Simulation summary

Formula & Space group & Case & Method & Remark & ħω_eff, charge state q = +2, along the +2/+1 configuration coordinate [meV] & Reorganisation energy λ for q = +1, starting at the q = +2 equilibrium geometry [eV] & Huang-Rhys parameter for charge state +1, from the relaxed geometry of charge state +2 & ħω_eff, charge state q = +1, along the +2/+1 configuration coordinate [meV] & Emission linewidth at 0 K for electron capture by the +2 charge state [eV] \\
\hline
monoclinic HfO$_2$ & P2$_1$/c, No. 14 & silver-on-hafnium substitution, spin state with total moment 1 μB for defect charge +2 and 0 μB for defect charge +1, metastable form of the defect at charge +1 & HSE & such values missed their lab check & 26 & 1.15 & 33 & 30 & 0.52 \\